Simulation summary

## CaLi2As2 [P-3m1, trigonal]
r2SCAN meta-GGA results
formation energy from the elements: -0.7 eV atom⁻¹

## Cs2LiGaCl6 [P-3m1]
r2SCAN meta-GGA results
CBM effective mass: 0.84 m0

## BaSrMgMoO6 [F-43m, cubic], at 5 GPa
CHGNet 0.3.0 (machine-learned potential) results
V/N: 13 Å³/atom

## TaSnS2Se2 [P3m1, trigonal]
rVV10 results
V/N: 23 Å³/atom

## MgCdZnSe3 [P1, triclinic]
GW (G0W0 from PBE) results
calculated smallest valence-to-conduction band gap at the same k-point: 2.482 eV

## LaGeAl [P63/mmc]
DFT (PBEsol) results
ρ_calc: 5.779 g/cm^3
⟨dNN⟩: 2.739 Å
unit-cell edge length a: 4.272 Å
c: 8.672 Å
average distance from the Ge site to its 3 nearest neighbors: 2.467 Å

## LiNbO3-type MgTiO3 [R3c, rhombohedral]
rigid-ion Morse (force field) results
lowest Γ-point phonon frequency excluding acoustic modes (imaginary reported as negative): 210.5 1/cm

## Rb2LaScS4 [P-3m1, trigonal]
PET-MAD-S 1.6 (machine-learned potential) results
remark: without LO-TO splitting
highest phonon wavenumber at q = 0 (without LO–TO splitting): 325 1/cm

## MgHgO2 [R-3m, rhombohedral], at 16 GPa
G0W0+BSE results
index of refraction n at a wavelength of 589 nm accounting for electron-hole attraction: 2.653

## Na2SbO3F [I4mm, tetragonal]
SevenNet-0 (machine-learned potential) results
remark: without LO-TO splitting
highest phonon wavenumber at q = 0 (without LO–TO splitting): 724 1/cm

## Hf6Al3CN2 [C2/m]
DFT (PBEsol) results
V/N: 16 Å³/atom

## ScHfTaO6 [P42nm, tetragonal]
r2SCAN meta-GGA results
hole conductivity effective mass (directional harmonic mean): 2.076 m0

## alpha-Bi, ε = +3% along [1-100], all other strain components zero
BEEF-vdW results
calculated energy gap: 0.0 eV
lab value: unstrained Bi (R-3m): smallest direct gap = 0.01 eV (semimetal, gap at L point, approximate)

## Cd3Hg3Se5Te [P3m1, trigonal], ε_biax = -1.5% in the (10-10) plane
r2SCAN meta-GGA results
strain-induced change in total energy: 2.521 meV atom⁻¹
avg. in-plane stress (+ = tension): -0.928 GPa

## chalcopyrite ZnGeSb2 [I-42d, tetragonal]
DFT-LDA results
formation energy from the elements: 0.0 eV atom⁻¹

## In4As3P [Pm-3m, cubic]
r2SCAN meta-GGA results
formation energy from the elements: -0.1 eV atom⁻¹

## Au5InF8 [I-4m2, tetragonal]
DFT (PBEsol) results
V/N: 15 Å³/atom

## NiCo2Al3 [P4/mmm, tetragonal]
r2SCAN meta-GGA results
DOS within ~0.2 eV of EF: 0.573 states/eV per atom

## beta-cristobalite SiO2 [I-42d], +2% uniaxial strain along [110], other dimensions held
r2SCAN+rVV10 results
calculated energy gap: 6.5 eV
lab value: unstrained SiO2 (amorphous): band gap = 8.9 eV (approximate)

## Mo3N [P6322, hexagonal]
HSE06 hybrid DFT results
formation energy from the elements: -0.1 eV atom⁻¹

## In2Sb [P63/mmc, hexagonal]
rev-vdW-DF2 results
DOS within ~0.4 eV of EF: 0.414 states/eV per atom

## CdB2O4 [Cccm, orthorhombic]
B3LYP results
lowest Γ-point phonon frequency excluding acoustic modes (imaginary reported as negative): 21.19 1/cm

## BaAuO2 [P63/mmc], +3.38% shear strain between [0001] and [11-20]
HSE06 hybrid DFT results
remark: doubtful: the cell isn't fully relaxed
lowest Γ-point phonon frequency excluding acoustic modes (imaginary reported as negative): -582.7 1/cm

## Lu2Se3 [C2/c, monoclinic]
SevenNet-l3i5+D3(BJ) (machine-learned potential) results
structural energy difference relative to the R-3c form: -1.19 meV atom⁻¹